According to r²SCAN+rVV10, the band of the skeletal bend at C bonded to O and Ru (mixed with the skeletal bend at Ru bonded to seven C and O; antisymmetric Ru-C stretch of C bonded to O and Ru; the 2nd highest in wavenumber of 3 such; one mode per cell) at the reacting site after the step O-H* + RuCpEt(CO)2 → O-Ru(C5H5)(CO)2* + C2H6 on (101) surface of α-cristobalite SiO2 with 4.9 Q³ silanols/nm² (1.6 nm² cell) (remark: the product may have lower forms) has a share of the named motion in the band of 41 %.